Formula & Space group & Method & Remark & net spin moment [μB/atom] \\
\hline
AgFeMn$_{2}$Se$_{4}$ & P$\bar{4}$2m & r2SCAN meta-GGA & - & 0.00 \\
CaO$_{6}$Ru$_{2}$Y & Amm2 & r2SCAN meta-GGA & - & 0.00 \\
Cs$_{2}$S$_{3}$Ti & Cmcm & r2SCANh & - & 0.00 \\
Pb$_{2}$Zr & P6$_{2}$22 & r2SCAN meta-GGA & - & 0.00 \\
Au$_{2}$Si$_{2}$Tb & I4/mmm & r2SCAN meta-GGA & 4f moments left out & 0.00 \\
SCl3 & C2/m & r2SCAN+D4 & - & 0.00 \\
Y2MnTiO6 & P21/c & r2SCAN+U & - & 0.00 \\
Cl$_{7}$CoMgW & C2/m & r2SCAN+U+rVV10 & the magnetic order is undecided & 0.30 \\
Cd$_{2}$Na & Fd$\bar{3}$m & r2SCAN meta-GGA & - & 0.00 \\
Ag2Se & Fm-3m & HSE06 hybrid DFT & - & 0.00 \\
Rb$_{2}$Te$_{5}$ & Cmcm & r2SCAN+rVV10 & - & 0.00 \\
AgBa$_{3}$P$_{3}$Zn & P2$_{1}$/m & r2SCAN+rVV10 & - & 0.00 \\
CdNa$_{2}$O$_{2}$ & Pna2$_{1}$ & HSE06 hybrid DFT & - & 0.00 \\
B$_{2}$GdRu$_{6}$Sn & P4/mmm & DFT (PBE) & - & 0.66 \\
high-temperature hexagonal barium aluminum oxide & - & HSE06 hybrid DFT & - & 0.00 \\
CuRe$_{3}$Ti$_{4}$ & P4/mmm & r2SCAN meta-GGA & - & 0.00 \\
Bi$_{2}$CuO$_{4}$ (bismuth cuprate) & P2$_{1}$/c & r2SCAN meta-GGA & - & 0.00 \\
ClI$_{6}$SbSi & P$\bar{3}$ & r2SCAN+rVV10 & - & 0.00 \\
Ag$_{3}$F$_{10}$Li$_{2}$Ni$_{2}$ & I4/mmm & r2SCAN+U & - & 0.00 \\
Na5NiS4 & P21/m & r2SCAN meta-GGA & - & 0.00 \\
MnNiH & P4/mmm & r2SCAN meta-GGA & - & 0.00 \\
Cs2GaH3 & P-3m1 & HSEsol & - & 0.00 \\
Li$_{2}$PtH$_{6}$ (lithium hexahydridoplatinate(IV)) & Fm$\bar{3}$m & DFT (PBEsol) & - & 0.00 \\
Br$_{6}$CoRu & C2 & r2SCAN+U & the magnetic order is undecided & 0.12 \\
FeTiO3 & Pnc2 & r2SCAN+U & - & 0.00 \\
K$_{2}$SbF$_{5}$ (potassium pentafluoroantimonate) & Cmcm & DFT (PBE) & - & 0.00 \\
In$_{2}$MgP$_{4}$Si & Pc & r2SCAN meta-GGA & - & 0.00 \\
Nb$_{3}$Pd$_{4}$Sb$_{4}$ & P$\bar{4}$3m & DFT (PBE) & - & 0.24 \\
FeKN & P4/nmm & r2SCAN+rVV10 & - & 0.00 \\
CGe$_{3}$Zr$_{5}$ & P6$_{3}$/mcm & DFT (PBE) & - & 0.00 \\
ClO$_{2}$PbTl & C2/m & HSE06 hybrid DFT & - & 0.00 \\
Ho3Hg & Pnma & r2SCAN meta-GGA & 4f moments left out & 0.20 \\